Calculated properties

Al<sub>4</sub>FeBa (space group #51)
functional: r2SCAN
mean Bader basin volume V<sub>Bader</sub> of Ba: 28.5 Å^3
mean Bader basin volume V<sub>Bader</sub> of Fe: 31.0 Å^3
mean Bader basin volume V<sub>Bader</sub> of Al: 16.8 Å^3

AlAgSrF<sub>6</sub> (space group #163)
functional: r2SCAN
mean Bader basin volume V<sub>Bader</sub> of Ag: 20.4 Å^3
mean Bader basin volume V<sub>Bader</sub> of Sr: 17.9 Å^3
mean Bader basin volume V<sub>Bader</sub> of Al: 3.0 Å^3
mean Bader basin volume V<sub>Bader</sub> of F: 15.0 Å^3